(010) monoclinic Ta2Mo2C3 surface (C2/m, #12), 7.7 Å film; mBEEF; mean density of states in a window of roughly ±0.2 eV centred on E_F: 0.501 states/eV per atom
orthorhombic YSc2PtGa3Ge2 (Amm2, #38); MS-B86bl; mean density of states in a window of roughly ±0.2 eV centred on E_F: 0.438 states/eV per atom
(101) tetragonal Ti2VGe2 surface (P4/mbm, #127), 10.8 Å film; r2SCAN meta-GGA; mean density of states in a window of roughly ±0.2 eV centred on E_F: 0.680 states/eV per atom
(11-20) rhombohedral Y3Se2 surface (R-3m, #166), 5.8 Å film; r2SCAN meta-GGA; mean density of states in a window of roughly ±0.2 eV centred on E_F: 0.991 states/eV per atom
(100) monoclinic HfSnSe2Te2 surface (C2/m, #12), 18.6 Å film; DFT (PBEsol); mean density of states in a window of roughly ±0.2 eV centred on E_F: 0.406 states/eV per atom
(110) tetragonal La5Ag4Al surface (P4/mmm, #123), 10.6 Å film; r²SCAN+SOC; mean density of states in a window of roughly ±0.2 eV centred on E_F: 0.941 states/eV per atom
rhombohedral Ag3Al4 (R-3m, #166); DFT-LDA; mean density of states in a window of roughly ±0.2 eV centred on E_F: 0.349 states/eV per atom
AuAg (P-3m1), (10-10) surface, 9.9 Å film; DFT (PBEsol); mean density of states in a window of roughly ±0.2 eV centred on E_F: 0.287 states/eV per atom
TiRh3 (P63/mmc), (10-11) surface, 9.5 Å film; rev-vdW-DF2; mean density of states in a window of roughly ±0.2 eV centred on E_F: 0.946 states/eV per atom
MgPtIn (I4mm), (100) surface, 15.6 Å film; HSE06 hybrid DFT; mean density of states in a window of roughly ±0.2 eV centred on E_F: 0.209 states/eV per atom
(0001) trigonal Ru2Co surface (P-3m1, #164), 12.6 Å film; r2SCAN meta-GGA; mean density of states in a window of roughly ±0.2 eV centred on E_F: 1.199 states/eV per atom; spin polarization ratio near the Fermi energy: -7.93 %; maximum site-projected spin moment: 2.054 Bohr magnetons
Mg2AuSn (P4/mmm), (110) surface, 9.2 Å film; DFT (PBEsol) (remark: doubtful); mean density of states in a window of roughly ±0.2 eV centred on E_F: 0.402 states/eV per atom
Au7Ag5 (C2/m), (010) surface, 8.6 Å film; HSE06 hybrid DFT (remark: doubtful); mean density of states in a window of roughly ±0.2 eV centred on E_F: 0.287 states/eV per atom
Mg2LaZn2 (I4/mmm); DFT-LDA; mean density of states in a window of roughly ±0.2 eV centred on E_F: 0.891 states/eV per atom
(110) orthorhombic La3Ir3Ga2 surface (Cmcm, #63), 7.8 Å film; DFT (PBEsol); mean density of states in a window of roughly ±0.2 eV centred on E_F: 0.676 states/eV per atom
(10-10) hexagonal Ca2Zn3Al surface (P6_3/mmc, #194), 9.6 Å film; HSE06 hybrid DFT; mean density of states in a window of roughly ±0.2 eV centred on E_F: 0.317 states/eV per atom
CaAg2In (P63/mmc), (10-10) surface, 8.2 Å film; r2SCAN meta-GGA; mean density of states in a window of roughly ±0.2 eV centred on E_F: 0.570 states/eV per atom
(110) orthorhombic Zr3CAs surface (Cmcm, #63), 10.0 Å film; DFT (PBEsol); mean density of states in a window of roughly ±0.2 eV centred on E_F: 0.768 states/eV per atom
Sc3Rh4Cu (R-3m); HSE12; mean density of states in a window of roughly ±0.2 eV centred on E_F: 0.279 states/eV per atom
(11-20) trigonal MgYPt2Si2 surface (P-3m1, #164), 6.3 Å film; r2SCAN meta-GGA (remark: doubtful); mean density of states in a window of roughly ±0.2 eV centred on E_F: 0.543 states/eV per atom
tetragonal SrRh2Sn2 (P4/nmm, #129); r²SCAN+SOC; mean density of states in a window of roughly ±0.2 eV centred on E_F: 0.517 states/eV per atom
rhombohedral Ta5W2 (R-3m, #166); HISS; mean density of states in a window of roughly ±0.2 eV centred on E_F: 0.630 states/eV per atom
(101) tetragonal Ti5GeSb2 surface (I4/mcm, #140), 11.5 Å film; r2SCAN meta-GGA; mean density of states in a window of roughly ±0.2 eV centred on E_F: 0.967 states/eV per atom
(100) monoclinic CoSe2 surface (C2/m, #12), 8.8 Å film; r2SCAN meta-GGA; mean density of states in a window of roughly ±0.2 eV centred on E_F: 0.595 states/eV per atom